Crystal & Symmetry & System & Method & Remark & Result \\
\hline
CsCl-type RhIn & #221 & - & r2SCAN+rVV10 & - & ΔE$_{f}$ -0.53 eV/atom \\
La$_{5}$Ga$_{2}$Si$_{2}$O$_{4}$Cl$_{2}$ & #115 & - & r2SCAN+rVV10 & - & ΔE$_{f}$ -2.48 eV/atom \\
CuNb$_{3}$O$_{8}$ & #14 & - & DFT-r2SCAN & - & modulus of rigidity (G) 55 GPa; modulus of elasticity in tension 146 GPa \\
PbTi2O6 & P-31m & - & r2SCAN+rVV10 & - & K$_{0}$ 189 GPa \\
HgVO$_{3}$ & #1 & - & r2SCAN+rVV10 & - & magnetic moment per atom 0.00 μB per atom \\
BaNd$_{2}$Ir$_{2}$H$_{12}$Te (10$\bar{1}$2) surface & #164 & - & DFT-r2SCAN & 4f levels left out & ionization energy 5.33 eV \\
PbZn$_{31}$Te$_{32}$ & #6 & - & r2SCAN+rVV10 & - & D$_{calc}$ 5.75 g/cm^3; formation energy ΔE$_{cp}$ relative to the most competing phases 23 meV/atom; cohesive energy E$_{c}$ 2.63 eV/atom \\
Zr(TeO3)2 & P41212 & (001) surface & DFT-r2SCAN & - & adsorption energy (E$_{ads}$) of H$_{2}$O -0.75 eV \\